transition-state theory on HSE06-D3(BJ)//r2SCAN+rVV10 gives the reaction O-H* + HfCp(OMe)3 → O-Hf(C5H5)(OMe)2* + MeOH (HfCp(OMe)3 = (cyclopentadienyl)trimethoxohafnium) at a full inhibitor layer of aniline (bound by aniline + OH* → C6H6N* + H2O; 4.2 per nm²) on amorphous HfO₂ surface with an OH density of 6.7 nm⁻² (1.19 nm² cell, gas at 10 Pa) (remark: not checked against measurements; a surface atom is drawn up, over an unknown barrier; an unconfirmed saddle; one patch of a glass that a learned potential made; with estimated vibrations) a log10 of the rate constant of the reaction from the adsorbed state in s⁻¹ (250 °C) of -15.8.
transition-state theory on rev-vdW-DF2//r2SCAN+rVV10 gives the reaction [C5H8N]* + Hf(NMe2)4 → NMe2* + [C5H8N]Hf(NMe2)3* (Hf(NMe2)4 = tetrakis(dimethylamido)hafnium) at a full inhibitor layer of pentanenitrile (bound by BuCN → C5H8N* + ½ H2; 2.5 per nm²) on bare (0001) face of ruthenium (1.57 nm² cell, gas at 10 Pa) (remark: not checked against measurements; a structure isn't fully relaxed; from a constrained structure, not a true saddle; with estimated vibrations) a log10 of the rate constant of the reaction from the adsorbed state in s⁻¹ (250 °C) of -11.5.
transition-state theory on rev-vdW-DF2//r2SCAN+rVV10 gives the reaction [C4H9S]* + Mo(MeCp)(CO)2(NO) → MeCp* + [C4H9S]Mo(CO)2(NO) (Mo(MeCp)(CO)2(NO) = dicarbonyl(methylcyclopentadienyl)(nitrosyl)molybdenum) at a full inhibitor layer of butanethiol (bound by BuSH → C4H9S* + ½ H2; 6.1 per nm²), less one molecule per cell, on bare W(110) (1.48 nm² cell, gas at 10 Pa) (remark: not checked against measurements; from a constrained structure, not a true saddle; the reference layer relaxed to a lower form; with estimated vibrations) a log10 of the rate constant of the reaction from the adsorbed state in s⁻¹ (250 °C) of -22.2.
transition-state theory on optB88-vdW//r2SCAN+rVV10 gives the reaction Ru(tmm)(CO)3 → Ru(tmm)(CO)2* + CO* (Ru(tmm)(CO)3 = tricarbonyl(trimethylenemethane)ruthenium) at a full inhibitor layer of aniline (bound by aniline → C6H6N* + ½ H2; 3.9 per nm²), less one molecule per cell, on bare (100) face of copper (1.01 nm² cell, gas at 10 Pa) (remark: not checked against measurements; from a constrained structure, not a true saddle; the inhibitors move aside, over an unknown barrier; the top may be a constrained point on the way into the layer; with estimated vibrations) a log10 of the rate constant of the reaction from the adsorbed state in s⁻¹ (250 °C) of 6.0, a log10 of the reverse rate constant in s⁻¹ (250 °C) of 11.5 and a log10 of the forward rate per site in s⁻¹, ignoring the reverse reaction (250 °C) of -0.5.
transition-state theory on optB88-vdW//r2SCAN+rVV10 gives the reaction Mo(PhEt)2 → C16H19Mo* + H* (by C-H scission; Mo(PhEt)2 = bis(ethylbenzene)molybdenum) on (0001) surface of wurtzite CoO bearing 5.7 bridging OH groups per square nanometre, representing cobalt native oxide (1.40 nm² cell, gas at 10 Pa) (remark: r2SCAN+rVV10 missed its lab check on sticking probabilities; a lower path may exist; a spin crossing wasn't calculated; a structure isn't fully relaxed; this method nearly closes the oxide's gap; with estimated vibrations) a log10 of the rate constant of the reaction from the adsorbed state in s⁻¹ (250 °C) of -1.0.
transition-state theory on rev-vdW-DF2//r2SCAN+rVV10 gives the reaction [C5H7O2]* + Mo(cht)(CO)3 → [C5H7O2]Mo(cht)(CO)2* + CO (Mo(cht)(CO)3 = tricarbonyl(cycloheptatriene)molybdenum) at a full inhibitor layer of acetylacetone (enol) (bound by Hacac → C5H7O2* + ½ H2; 3.4 per nm²) on clean (100) surface of TiN (1.78 nm² cell, gas at 10 Pa) (remark: not checked against measurements; from a constrained structure, not a true saddle; its electronic state is in doubt; with estimated vibrations) a log10 of the rate constant of the reaction from the adsorbed state in s⁻¹ (250 °C) of -41.1.
transition-state theory on rev-vdW-DF2//r2SCAN+rVV10 gives the reaction SiMe3(NMe2) → SiMe3* + NMe2* (SiMe3(NMe2) = (dimethylamino)trimethylsilane) on bare Ta(110) (1.23 nm² cell, gas at 10 Pa) (remark: this method missed its lab check on sticking probabilities; a higher saddle may lie on the way; an unconfirmed saddle; with estimated vibrations) a log10 of the rate constant of the reaction from the adsorbed state in s⁻¹ (250 °C) of 6.0.
transition-state theory on ωB97M-V//r2SCAN+rVV10 gives the reaction SiH3Cl → SiH3* + Cl* (with one of the surface's OH pulled off it and onto the Si in the product's settled form, so that the unit has no bond to the surface) on amorphous Al₂O₃ surface with an OH density of 7.2 nm⁻² (1.11 nm² cell, gas at 10 Pa) (remark: r2SCAN+rVV10 missed its lab check on sticking probabilities; a lower path may exist; includes a surface proton's move; one patch of a glass that a learned potential made; the slab has a lower form; with estimated vibrations) a log10 of the rate constant of the reaction from the adsorbed state in s⁻¹ (250 °C) of 0.0.
transition-state theory on HSE06-D3(BJ)//r2SCAN+rVV10 gives the reaction O-H* + Ru(EtCp)(dmpd) → O-Ru(EtCp)* + Hdmpd (Ru(EtCp)(dmpd) = (2,4-dimethylpentadienyl)(ethylcyclopentadienyl)ruthenium) at a full inhibitor layer of butylphosphonic acid (bound by BuPO3H2 + OH* → PC4H10O3* + H2O; 0.7 per nm²) on methylated amorphous SiO2 (a model of SiOCH), with 2.8 Si-CH3 and 1.4 OH per nm² (1.45 nm² cell, gas at 10 Pa) (remark: not checked against measurements; from a constrained structure, not a true saddle; one patch of a glass that a learned potential made; the slab may have a lower form; the top may be a constrained point on the way into the layer; with estimated vibrations) a log10 of the rate constant of the reaction from the adsorbed state in s⁻¹ (250 °C) of -7.5.
transition-state theory on r2SCAN+rVV10 predicts that the reaction Ru(tmm)(CO)3 → Ru(tmm)(CO)2* + CO* (Ru(tmm)(CO)3 = tricarbonyl(trimethylenemethane)ruthenium) at a full inhibitor layer of trimethoxy(propyl)silane (bound by Si(nPr)(OMe)3 → SiC5H13O2* + CH2O* + ½ H2; 2.0 per nm²) on bare Mo(110) (1.54 nm² cell, gas at 10 Pa) (remark: not checked against measurements; from a constrained structure, not a true saddle; the inhibitors move aside, over an unknown barrier; the top may be a constrained point on the way into the layer; with estimated vibrations) has a log10 of the rate constant of the reaction from the adsorbed state in s⁻¹ (250 °C) of 2.7.
transition-state theory on HSE06-D3(BJ)//r2SCAN+rVV10 predicts that the reaction MoCl5 → MoCl4* + Cl* at a full inhibitor layer of aniline (bound by aniline + OH* → C6H6N* + H2O; 3.9 per nm²) on amorphous Ta₂O₅ surface with an OH density of 4.7 nm⁻² (1.27 nm² cell, gas at 10 Pa) (remark: not checked against measurements; from a constrained structure, not a true saddle; its electronic state is in doubt; one patch of a glass that a learned potential made; the adsorbed precursor is ionized, so this holds only at about one per cell; the constraint may raise the top; the slab has a lower form; with estimated vibrations) has a log10 of the rate constant of the reaction from the adsorbed state in s⁻¹ (400 °C) of -2.5.
transition-state theory on ωB97M-V//r2SCAN+rVV10 gives the reaction Si-H* + Si3H8 → Si-SiH(SiH3)2* + H2 on Si0.5Ge0.5(100)-(2×1), with one H on each dimer atom (1.22 nm² cell, gas at 10 Pa) (remark: r2SCAN+rVV10 missed its lab check on sticking probabilities; one random arrangement of the alloy; with estimated vibrations) a log10 of the rate constant of the reaction from the adsorbed state in s⁻¹ (250 °C) of -10.8.
transition-state theory on rev-vdW-DF2//r2SCAN+rVV10 gives the reaction MoCl5 → MoCl4* + Cl* at a full inhibitor layer of acetic acid (bound by AcOH + OH* → C2H3O2* + H2O; 4.1 per nm²), less one molecule per cell, on Mo native oxide, modeled as a-MoO₃ with 4.1 OH/nm² (1.46 nm² cell, gas at 10 Pa) (remark: not checked against measurements; from a constrained structure, not a true saddle; may be too low, as electrons probably enter the slab's coarsely sampled conduction band; one patch of a glass that a learned potential made; the reference layer relaxed to a lower form; with estimated vibrations) a log10 of the rate constant of the reaction from the adsorbed state in s⁻¹ (400 °C) of 10.2.
transition-state theory on rev-vdW-DF2//r2SCAN+rVV10 gives the reaction O-H* + Ru(EtCp)2 → O-Ru(EtCp)* + EtCpH (Ru(EtCp)2 = bis(ethylcyclopentadienyl)ruthenium) at a full inhibitor layer of pyridine (bound by pyridine → pyridine*; 1.9 per nm²) on amorphous RuO₂ film on Ru(0001) bearing 3.8 OH/nm² (model of the native oxide on Ru) (1.57 nm² cell, gas at 10 Pa) (remark: not checked against measurements; an unconfirmed saddle; its electronic state is in doubt; one patch of a glass that a learned potential made; the reference layer relaxed to a lower form; with estimated vibrations) a log10 of the rate constant of the reaction from the adsorbed state in s⁻¹ (250 °C) of -4.0.
transition-state theory on rev-vdW-DF2//r2SCAN+rVV10 predicts that the reaction [C2H3O2]* + CoCp2 → C5H5* + [C2H3O2]Co(C5H5)* (CoCp2 = bis(cyclopentadienyl)cobalt) at a full inhibitor layer of acetic acid (bound by AcOH → C2H3O2* + ½ H2; 6.8 per nm²) on bare Co(0001) (1.47 nm² cell, gas at 10 Pa) (remark: not checked against measurements; a structure isn't fully relaxed; from a constrained structure, not a true saddle; its electronic state is in doubt; with estimated vibrations) has a log10 of the rate constant of the reaction from the adsorbed state in s⁻¹ (250 °C) of -27.3.
transition-state theory on HSE06-D3(BJ)//r2SCAN+rVV10 gives the reaction Cl* + MoOCl4 → MoOCl5* (bound by one of its O in the place of that Cl) on Si(100)-(2×1):Cl with one Cl per dimer atom (1.18 nm² cell, gas at 10 Pa) (remark: r2SCAN+rVV10 missed its lab check on sticking probabilities; with estimated vibrations) a log10 of the rate constant of the reaction from the adsorbed state in s⁻¹ (250 °C) of 0.5.
transition-state theory on optB88-vdW//r2SCAN+rVV10 gives the reaction Ru(dmpd)* + H2 → RuH(dmpd)* + H* (with that H on an atom that held the fragment) on β-Si3N4(0001) with 6.0 OH and 6.0 NH per nm², carrying the product of O-H* + Ru(dmpd)2 → O-Ru(dmpd)* + Hdmpd (1.50 nm² cell, gas at 10 Pa) (remark: not checked against measurements; the precursor's own reaction is doubtful; the slab has a lower form) a log10 of the rate constant of the reaction from the adsorbed state in s⁻¹ (250 °C) of 7.3.
transition-state theory on rev-vdW-DF2//r2SCAN+rVV10 predicts that the reaction [C4H9S]* + Ru(EtCp)2 → EtCp* + [C4H9S]Ru(EtCp) (Ru(EtCp)2 = bis(ethylcyclopentadienyl)ruthenium) at a full inhibitor layer of butanethiol (bound by BuSH → C4H9S* + ½ H2; 7.0 per nm²), less one molecule per cell, on bare (111) face of rhodium (0.99 nm² cell, gas at 10 Pa) (remark: not checked against measurements; an inhibitor lifts off the surface, over an unknown barrier; from a constrained structure, not a true saddle; its electronic state is in doubt; r2SCAN+rVV10's magnetism here may be an artefact; the reference layer relaxed to a lower form; with estimated vibrations) has a log10 of the rate constant of the reaction from the adsorbed state in s⁻¹ (250 °C) of -55.6.
transition-state theory on optB88-vdW//r2SCAN+rVV10 predicts that the reaction Ru(EtCp)2 → Ru(EtCp)* + EtCp* (Ru(EtCp)2 = bis(ethylcyclopentadienyl)ruthenium) at a full inhibitor layer of butanethiol (bound by BuSH → C4H9S* + H*; 4.4 per nm²), less one molecule per cell, on adsorbate-free (010) face of NiSi (Miller indices referred to the Pnma cell with b shortest) (1.13 nm² cell, gas at 10 Pa) (remark: not checked against measurements; from a constrained structure, not a true saddle; the reference layer relaxed to a lower form; the slab has a lower form; with estimated vibrations) has a log10 of the rate constant of the reaction from the adsorbed state in s⁻¹ (250 °C) of -28.4.